Simulation summary

Compound & Space group & System & Functional & Result \\
\hline
Y2RuTe2 & I-42d & - & r²SCAN+rVV10 & atomic volume 25.8 Å³ per atom \\
RhO(OH) & Pmn21 & - & r²SCAN+U & ρ 6.85 g/cc; energy relative to competing phases -69 meV/atom \\
YAuSn & P63mc & - & the RPA on formation and cohesion (on PBEsol's orbitals) & atomisation energy per atom within the random phase approximation (RPA) 4.36 eV/atom \\
Al3RhO6 & R-3 & gap: HSE06, wavelength: 589, thickness: 500 & r²SCAN+rVV10 & calculated Kane energy at the minimum direct band gap 0.09 eV \\